Computed values

compound, case, theory, remark, result
(101) surface of α-cristobalite SiO2 with 4.9 Q³ silanols per nm², "reaction Y-O-H* + Zr(NMe2)4 → Y-O-Zr(NMe2)3* + HNMe2 (next cycle's ligand exchange; following O-H* + YCp3 → O-Y(C5H5)2* + CpH and then O-Y(C5H5)2* + H2O → O-Y(C5H5)(OH)* + CpH and then O-Y(C5H5)(OH)* + H2O → O-Y(OH)2* + CpH; the grafted Y is bonded to three O and one OH of the surface), 1.63 nm² cell", RPBE//r2SCAN+rVV10, "r2SCAN+rVV10 missed its lab check on barriers; a barrierless path may exist; a lower path may exist; a surface group had already gained or lost an atom, unlike in the equation; the starting fragment isn't quite the equation's", "E(TS) − E(adsorbed reactants) 0.47 eV; transition-state energy relative to the separated reactants 0.15 eV; backward activation energy from the adsorbed product complex 0.95 eV; overall E_a (max. rise from any state to a later state, incl. desorption) 0.47 eV"
monoclinic hafnium dioxide, "Pb(Hf) defect, charge -1, spin 1/2, about C1 symmetry, nucleus: O with 2 Hf at 1.99 to 2.08 Å and 1 Pb at 2.16 Å, 2.16 Å from the atom with the most spin", r2SCAN on HSE06 geometries, this charge is never the stable one; in a test radical the isotropic part was over 25% off the all-electron value, a_iso(¹⁷O) -61.5 MHz; anisotropic ¹⁷O hyperfine coupling constant b (A∥ = a + 2b) -16.4 MHz